Computed values

According to r2SCAN, Cu3 Dy1 Ga2 (P6/mmm) has an elastic constant (C11) of 169 GPa, an elastic constant (C12) of 78.5 GPa, an elastic constant (C13) of 79.8 GPa, an elastic constant (C33) of 225 GPa and an elastic constant (C44) of 66.3 GPa.